Within HSE06, O vacancy (V_O) in an MIM stack of amorphous HfO$_2$ with Pt(111) electrodes (3-fold Hf-coordinated site in a-HfO$_2$, 3.5 Å from the electrode's outermost plane at interface 1, 9.9×10¹³ cm⁻²) (remark: one site in one model; includes another atom's leaving its site; run without spin) is found to have a Bader electrons gained by the electrode from the defect of 0.82. Within r²SCAN-D4//ωB97X-D3(BJ), the gas-phase ion-pair dissociation e⁻ + NH$_2$ → NH⁺ + H⁻ + e⁻ (remark: not checked against measurements; a ground state's spin is unsure) is found to have a thermochemical threshold E$_{th}$(0 K) of 16.91 eV. a substitutional I atom in the top layer of Ru(0001) (optimized geometry has I off its nominal site) was studied in rev-vdW-DF2 (remark: this method missed its lab check on pure metals), where its ΔE for host + HI(g) → host with I replacing one Ru + ½ H$_2$(g) + Ru(s) equals -1.11 eV and its ΔE$_{seg}$ (this site minus the equivalent site at 4.2 Å depth) equals -4.69 eV. An Ir substitutional on Hf (Ir$_\text{Hf}$) in monoclinic hafnium oxide (N↑ − N↓ equivalent to 1 μB at q = 0 and 0 μB at q = -1) was studied in HISS, where its ΔQ (0/-1) equals 1.65 amu^½ Å and its maximum ionic displacement between the 0 and -1 charge states equals 0.10 Å. [Ru(C$_5$H$_5$N)(H$_2$O)$_5$]3+ (solvent: water) (octahedral, doublet, ligand bound by 1 ring N; ligand, in any protonation state: pyridine) was studied in B3LYP-D4/C-PCM with no outer waters, where its distance from the Ru center to the ligand's coordinated ring nitrogen equals 2.058 Å, its shortest Ru–OH2 bond length equals 2.029 Å and its maximum Ru–O distance to coordinated water equals 2.131 Å. The reaction Mo(cht)(CO)3 → Mo(cht)(CO)2* + CO* (Mo(cht)(CO)3 = tricarbonyl(cycloheptatriene)molybdenum) at a full inhibitor layer of trimethoxy(propyl)silane (bound by Si(nPr)(OMe)3 → SiC5H13O2* + CH2O* + ½ H2; 2.0 per nm²) on clean (110) surface of tungsten (in-plane cell area 1.48 nm²) was studied in r²SCAN+rVV10 (remark: not checked against measurements; from a constrained structure, not a true saddle; the inhibitors move aside, over an unknown barrier), where its ΔE‡ relative to the separated reactants equals 0.24 eV, its E$_{TS}$ − E$_{IS}$, with the adsorbed state as initial state (IS) equals 1.12 eV and its increase in TS energy caused by the inhibitor, relative to the uninhibited surface, each at its best site equals 6.31 eV. the reaction AlH(CH3)2F* → AlH(CH3)2* + F* on Al/Rh-terminated RhAl(110) was studied in rev-vdW-DF2, where its aluminum-fluorine distance in the activated complex (bond being broken) equals 2.93 Å, its imaginary frequency of the transition state (magnitude, rigid slab) equals 73 cm⁻¹, its transition-state net Bader charge of the adsorbate equals -0.51 e and its ZPE(TS) − ZPE(reactant state) equals -0.03 eV. Within transition-state theory on r²SCAN+rVV10, the reaction OH* + aniline → NHPh* + H2O on hydroxylated hexagonal La2O3(0001), with 10.0 OH per nm² (1.20 nm² cell, gas at 10 Pa) (remark: not checked against measurements; the slab has a lower form; the surface has many forms, and lower ones may exist) is found to have an Arrhenius desorption energy E$_{des}$ of the gaseous product, T = 250 °C of 1.34 eV, a lg(A/s⁻¹), desorption of the gaseous product, T = 250 °C of 16.8 and a log10(k$_{des}$/s⁻¹) of the gaseous product at 250 °C of 4.0. Within r²SCAN, an O atom (bonded to 4 Ga; to 3 Ga without the defect; 2.13 Å from the defect) at an O vacancy (charge +2; the missing O was bonded to 3 Ga; nearest metals Ga at 1.8 Å, Ga at 2.2 Å, Ga at 2.4 Å, Ga at 2.4 Å and Ga at 3.2 Å) in amorphous Ga$_2$O$_3$ (a-Ga$_2$O$_3$) (remark: not checked against measurements; a learned potential made the glass; includes a lasting rearrangement of the glass; without the cell's charged background, about 0.2 eV higher per unit of positive charge; with the core hole its sign may differ) is found to have an initial-state contribution to the O 1s binding energy shift from the average over O atoms in the defect-free film of 0.62 eV and an initial-state O 1s core-level shift (CLS) from the same atom's binding energy in the pristine structure of 0.55 eV. Within LAK on r²SCAN geometries, a Zn atom (neighbours O at 1.94, 1.96 and 1.97 Å; nearest metal Zn at 2.69 Å; 2.0 Å from the defect) at an O vacancy (charge +1; the missing O was bonded to 4 Zn; nearest metals Zn at 1.7 Å, Zn at 2.0 Å, Zn at 2.4 Å, Zn at 2.5 Å and Zn at 3.4 Å) in amorphous indium zinc oxide with an atomic In:Zn ratio of 1:3 (remark: a learned potential made the glass; this form is never the stable one in HSE06) is found to have a local s spin magnetization inside the PAW sphere of 0.038 electrons, a p component of the local spin magnetization in the PAW sphere of 0.046 electrons and a spin-up minus spin-down d occupation in the atom's PAW sphere of 0.008 electrons. interstitial H in amorphous In-Ga-Sn-Zn oxide (In:Ga:Sn:Zn = 2:1:1:2) (q = +1, hydroxyl site: O coordinated by Zn (2.00 Å), Zn (2.10 Å), Zn (2.18 Å), next O 1.8 Å away from H) was studied in r²SCAN (remark: a learned potential made the glass; this method's wavenumbers just missed their lab check), where its ω(O-H), harmonic stretch equals 3288 cm⁻¹, its O–H distance equals 0.988 Å and its Bader charge of H equals 0.61 e. Within transition-state theory on HSE06-D3(BJ)//r²SCAN+rVV10, the reaction N-H* + MoCl5 → N-MoCl4* + HCl at a full inhibitor layer of butylamine (bound by BuNH2 → C4H11N*; 1.7 per nm²) on amorphous Si3N4 with 4.3 NH2 and 4.3 NH per nm² (1.16 nm² cell, gas at 10 Pa) (remark: not checked against measurements; an unconfirmed saddle; its edge-sharing tetrahedra may be unusually reactive; one patch of a glass that a learned potential made; the slab has a lower form; with estimated vibrations) is found to have a log10(k$_{rev}$/s⁻¹) at 400 °C of 11.0 and a log10 of the reaction probability at 400 °C of 0.0. The reaction Ru(dmbd)(CO)3 → Ru(dmbd)(CO)2* + CO* (Ru(dmbd)(CO)3 = tricarbonyl(2,3-dimethylbutadiene)ruthenium) at a full inhibitor layer of 3-hexyne (bound by hexyne → C6H9* + ½ H2; 2.7 per nm²) on clean (111) surface of copper (in-plane cell area 1.48 nm²) was studied in r²SCAN+rVV10, where its q$_{Bader}$ of the reacting Cu atom at the transition state equals 0.17 e, its q$_{Bader}$ of the reacting Ru atom at the transition state equals 0.80 e and its q$_{Bader}$ of the reacting C atom at the transition state equals 1.14 e. Within HSE06, an O vacancy close to the o-Hf$_{0.5}$Zr$_{0.5}$O$_2$(100)/a-SiO$_2$ heterointerface (d = 3.0 Å from interface 1 into the orthorhombic Hf$_{0.5}$Zr$_{0.5}$O$_2$ layer, nearest neighbours 2 Hf, 2 Zr) (remark: one site in one model; a nearby site is lower; a lower state of another sort isn't counted; this method missed its lab check) is found to have an effective electron correlation energy, U_eff, of the defect in charge state +1 of 0.08 eV. a 3-layer stack of InSe in AbbA BccB AbbA stacking (stacking notation starts at the bottom, capitals mark anions) was studied in optB86b-vdW (remark: not checked against measurements), where its VB edge position relative to E$_{vac}$ on the upper side equals -5.674 eV and its conduction band minimum relative to the top vacuum level equals -4.882 eV. Within PBE0-D3(BJ)//ωB97X-D3(BJ), the gas-phase reaction Si(CH3)2(N(CH3)2)2 + cyclo[NHSiH2NHSiH2] → Si(CH3)2(N(CH3)2)(cyclo[NSiH2NHSiH2]) + HN(CH3)2 (second reactant: a molecular model of a silazane ring of two Si; surface modeled: silicon nitride) (remark: not checked against measurements; a structure keeps a stray imaginary mode) is found to have an enthalpic barrier at 298 K from infinitely separated reactants along the singlet reaction path of 103.9 kJ mol⁻¹. Within rev-vdW-DF2//r²SCAN+rVV10, the reaction [C2H3O2]* + TiCl4 → Cl* + [C2H3O2]TiCl3 at a full inhibitor layer of acetic acid (bound by AcOH + OH* → C2H3O2* + H2O; 3.4 per nm²), less one molecule per cell, on amorphous SiO2 with 4.1 OH per nm² (1.45 nm² cell) (remark: not checked against measurements; one patch of a glass that a learned potential made; the slab has a lower form) is found to have an E(adsorbed products) − E(separated reactants) of -0.46 eV and a ΔE, separated reactants → separated products of 0.29 eV. The reaction H2O(g) → OH* + H* (dissociative adsorption) at the two atoms of one dimer (bare As and bare As) on clean GaAs(001)-(2×4)β2 (topmost dimer, cell area 2.55 nm²) was studied in rev-vdW-DF2//r²SCAN+rVV10 (remark: r2SCAN+rVV10 missed its lab check on barriers), where its surface reaction barrier from the adsorbed reactant, E$_{act}$ equals 2.61 eV, its ΔE$_{TS}$ with reactants at infinite separation as reference equals 1.93 eV and its activation energy for the back reaction equals 0.88 eV. A Zn atom (bonded to 4 O; 2.89 Å from the defect) at interstitial H (charge -1; as a hydroxyl; nearest metals Zn at 2.3 Å, In at 2.6 Å, In at 2.7 Å, In at 2.8 Å and Ga at 2.9 Å) in low-density amorphous InGaZnO$_4$ (4.75 g/cm³) was studied in LAK on r²SCAN geometries (remark: such values missed their lab check; a learned potential made the glass; metals trap two of the electrons, and in HSE06 such forms are almost never as stable as charge +1; includes a lasting rearrangement of the glass), where its ⁶⁷Zn C_Q equals -18.6 MHz. aqueous [Pd(NH3)2(OH)(H2O)]⁺ (square planar, singlet) was studied in ωB97M-V/SMD//B3LYP-D4 with no outer waters, where its energy of the highest occupied molecular orbital equals -9.583 eV, its ε$_{LUMO}$ (orbital may be diffuse) equals 0.432 eV, its Gibbs energy of solvation in a continuum solvent equals -333.2 kJ mol⁻¹ and its dipole moment about the center of mass equals 10.13 D. the surface dissociation step C$_2$H$_6$* + * → C$_2$H$_5$* + H* on Hf/N-terminated HfN(100) was studied in rev-vdW-DF2 (remark: this method missed its lab check; the program warned about an electronic state), where its activation barrier relative to the adsorbed reactant equals 1.29 eV and its transition-state energy referenced to the vapor-phase reactant equals 0.99 eV. The reaction Al(CO)* + 3 F* → Al vacancy + AlF3(CO)(g) at a top Al atom (originally bonded to 4 F and 2 O) on non-crystalline AlOF (for a reconstructed variant of the surface, lateral cell area 1.39 nm²) was studied in ωB97M-V//r²SCAN+rVV10 (remark: not checked against measurements; a state may be metastable; one site of one small amorphous model), where its energy to desorb the etch product equals 4.75 eV. Within r²SCAN+rVV10, the reaction Ni* + 2 HCOOH(g) → Ni vacancy holding 2 H + Ni(HCOO)2(g) at a top Ni atom (originally bonded to 5 O) on clean NiO(100) surface (1.38 nm² slab cell) (remark: this method missed its lab check on which materials etch; another spin state is close in energy) is found to have an overall reaction energy per atom removed of 1.03 eV. Cu_4/CH$_3$–Si(111) (one CH$_3$ on each top-layer Si atom) (most stable cluster geometry obtained, surface reaction not included) was studied in PBEsol (remark: the same calculation in r2SCAN+rVV10 missed its lab check; an atom lies within the surface; may include a change of the surface itself; includes the cost of raising sunken adatoms to the surface), where its energy required to detach a single atom from the cluster onto the bare surface as an isolated adatom equals 0.29 eV.